Computed values

amorphous In-Zn oxide (In:Zn = 1:3), In atom (bonded to 6 O; to 5 O without the defect; 2.62 Å from the defect) at interstitial H (charge -1; as a hydroxyl; nearest metals Zn at 2.2 Å, Zn at 2.3 Å, In at 2.5 Å, In at 2.6 Å and In at 2.6 Å) by r2SCAN (remark: such values missed their lab check, which had only other elements; a learned potential made the glass; it may ionize in a larger cell; metals trap two of the electrons, and in HSE06 such forms are almost never as stable as charge +1; includes a lasting rearrangement of the glass) → ¹¹⁵In C_Q 149 MHz, electric field gradient asymmetry parameter 0.56
aqueous cleavage of the Si-O bond of SiF3-OGe(OH)3 (a cluster model of SiGe's oxide) by water (helped by H3PO4), explicit solvation by 3 further H2O, 1 mol dm⁻³ etchant, by an associative mechanism by r²SCAN-D4/SMD//B3LYP-D4 (remark: this method missed its lab check) → Gibbs free energy of activation ΔG‡ at 25 °C for the greatest climb from the reactants or any previously reached minimum 41.9 kJ mol⁻¹, log10 of the Eyring rate constant per bond (s⁻¹) at 25 °C and 1 M etchant 5.5
gaseous AlCl2(NMe3), name: dichloro(trimethylamine)aluminium by ωB97M-V without VV10//ωB97X-D3(BJ) → net dipole moment 6.43 D
single gas-phase pair of neutral Ge and As atoms, lowest-energy electronic solution found, vs. two non-interacting atoms by scalar-relativistic MP2 (remark: not checked against measurements) → interaction energy at a separation of 1.3 Å 26.22 eV, interaction energy at a separation of 1.4 Å 15.60 eV, interaction energy at a separation of 1.5 Å 8.548 eV, interaction energy at a separation of 1.6 Å 3.898 eV, interaction energy at a separation of 1.8 Å -0.968 eV, interaction energy at a separation of 2 Å -2.592 eV